According to RPBE, Cu on the Si site at the Σ11 (113)[1-10] symmetric tilt grain boundary in fluorite NiSi2 (one solute atom per 0.72 nm²) (remark: not checked against measurements; the solute relaxes over 1 Å off that site) has an energy of the solute at its most stable segregation site minus that on a substitutional site in bulk NiSi2 of 0.08 eV.
According to r²SCAN, S substituting for Si at the metastable form of the coincidence interface of Si-terminated NiSi2(111) with N-terminated TiN(111) (substituting on the most open Si site, one solute atom per 0.88 nm², matched at 7:12 surface cells, rotated by 10.9°, TiN strained by -2.8% and -2.8%) (remark: not checked against measurements; an idealized interface, with no sites tried inside the TiN; the clean interface may be only metastable; the solute relaxes over 1 Å off that site) has a solute binding energy relative to a substitutional site in bulk NiSi2, negative if bound of -0.55 eV.
At the r²SCAN level, S substituting for Ni at the metastable form of the coincidence interface of Si-terminated NiSi2(111) with O-terminated α-quartz SiO2(0001) (substituting for Ni 0.9 Å from the interface plane, one solute atom per 0.88 nm², matched at 7:4 surface cells, rotated by 19.1°, SiO2 strained by 2.4% and 2.4%) (remark: not checked against measurements; an idealized interface, with no sites tried inside the SiO2; the partner has distorted; the clean interface may be only metastable; the solute relaxes over 1 Å off that site) shows a solute binding energy relative to a substitutional site in bulk NiSi2, negative if bound of -2.54 eV.